When Co2TiGe (Fm-3m) is calculated with r2SCAN, from the Fermi surface, the direction-averaged plasma frequency is 2.95 eV.

We ran r2SCAN, from the Fermi surface on C15 ThIr2 and found that its direction-averaged plasma frequency is 4.17 eV.

We ran r2SCAN, from the Fermi surface on L21 Cu2HfAl and found that its direction-averaged plasma frequency is 5.90 eV.

We ran r2SCAN, from the Fermi surface on CsCl-type TmIr and found that its direction-averaged plasma frequency is 3.98 eV.